Simulation summary

## Sc2HfN3 in P-3m1, neutral Hf vacancy, 24-atom cell
r²SCAN results
mean outward relaxation of the nearest neighbours around the defect: 0.118 Å
max. displacement of host atoms: 0.119 Å

## TiMo2S5Se, sheet
GGA-PBEsol results
remark: doubtful
VBM depth below vacuum: 5.90 eV

## Hg2SnSiAs4 in I-4, (100) surface, 15.0 Å film
HISS results
remark: doubtful: it includes the strain energy of another functional's geometry
surface energy γ: 0.66 J/m2

## ordered Cd0.6Hg0.4S0.8Se0.2 in I-4m2, no. 119, (100) surface plane, 4.2 Å film
r²SCAN results
calculated smallest valence-to-conduction band gap at the same k-point: 1.754 eV

## Cr1 N3 Sr2 in P-1, no. 2, (001) surface plane, 12.1 Å film
HISS results
calculated smallest valence-to-conduction band gap at the same k-point: 2.887 eV

## Al5 Co2 Ni1 in I4mm, no. 107, (100) surface plane, 4.0 Å film
HSE results
N(E) within ~0.2 eV of EF: 0.313 states/eV per atom

## Au1 Ga2 Mg11 Zn2 in P1, no. 1, close pair
GGA-PBEsol results
remark: doubtful: the reference from which the result counts may be unsound
energy of the pair relative to the two isolated defects: -0.220 eV

## Ba1 In2 Pt1 Rh1 in P4/nmm, no. 129, (100) surface plane, 9.3 Å film
r²SCAN results
⟨dNN⟩: 2.750 Å
vertical distance between the film's topmost and bottommost nuclei: 7.544 Å
shortest interatomic distance: 2.599 Å

## Hg3Zn2Se2Te3 in Cm
Stillinger-Weber (force field) results
cell volume per atom: 28.9 Å3/atom

## LaIrRhSnP in P4/nmm, (100) surface, 6.2 Å film
PET-OMat-S (machine-learned potential) results
surface energy γ: 0.89 J/m2

## Zr6NO2 in Pnnm, neutral N vacancy, 36-atom cell, from the pure elements
r²SCAN results
defect formation energy: 3.92 eV

## Br1 Cl1 Cs2 F4 Pt1 in I4mm, no. 107
GGA-PBEsol results
E_f: -1.86 eV atom⁻¹